Cs2Na3(CN2)2(N3) [#42]; GGA-PBEsol; atomic volume 16.1 Å³ per atom
K4TaSe4F [#215]; r²SCAN; formation energy from the elements -1.62 eV atom⁻¹
TlTaF6 [#148]; r²SCAN, averaged at 300 K; mean hole effective mass m_h* 1.87 m_0
La3PbH [#221]; GGA-PBEsol; atomic volume 25.5 Å³ per atom